DFT results

1. F-covered AlN(0001) (3 F per 4 topmost Al), surface Al atom (bonded to F and 3 N; 1.7 Å below the adsorbate-free surface's top heavy atom; one of 3 alike) beside intact adsorbed SiMe3(NMe2), coverage 1.00 per nm²: r²SCAN ΔSCF on r²SCAN+rVV10 geometries (remark: its lab check passed, but had no case like this; the slab has an unscreened polarization field; a bond of the surface opens) final-state contribution to the Al 2p3/2 core-level shift relative to the substrate peak 0.38 eV